Computed values

formula, symmetry, method, result
BaGe3Pd, #63, r2SCAN meta-GGA, mean Bader atomic volume of barium 24.9 Å^3; mean Bader atomic volume of palladium 21.7 Å^3; mean Bader atomic volume of germanium 20.8 Å^3
Ba4Pd3O9, P1, r2SCAN meta-GGA, mean Bader atomic volume of barium 23.1 Å^3; mean Bader atomic volume of palladium 13.0 Å^3; mean Bader atomic volume of oxygen 13.1 Å^3
Cs3PaS8, I-42m, r2SCAN+rVV10, mean Bader atomic volume of cesium 37.9 Å^3; mean Bader atomic volume of protactinium 18.3 Å^3; mean Bader atomic volume of sulfur 31.0 Å^3
Au2Fe3, #139, r2SCAN meta-GGA, mean Bader atomic volume of iron 11.5 Å^3; mean Bader atomic volume of gold 18.5 Å^3
PtSrTi, #129, r2SCAN meta-GGA, mean Bader atomic volume of strontium 22.3 Å^3; mean Bader atomic volume of titanium 11.9 Å^3; mean Bader atomic volume of platinum 40.5 Å^3
C26H18N4, #2, r2SCAN+rVV10, mean Bader atomic volume of carbon 9.8 Å^3; mean Bader atomic volume of hydrogen 6.4 Å^3; mean Bader atomic volume of nitrogen 19.3 Å^3
Cl2OPu, #71, r2SCAN+rVV10, mean Bader atomic volume of plutonium 18.1 Å^3; mean Bader atomic volume of oxygen 16.7 Å^3; mean Bader atomic volume of chlorine 29.6 Å^3
Ba3MgMo2O9, #5, r2SCAN+U, mean Bader atomic volume of barium 21.1 Å^3; mean Bader atomic volume of magnesium 4.7 Å^3; mean Bader atomic volume of molybdenum 9.3 Å^3; mean Bader atomic volume of oxygen 12.8 Å^3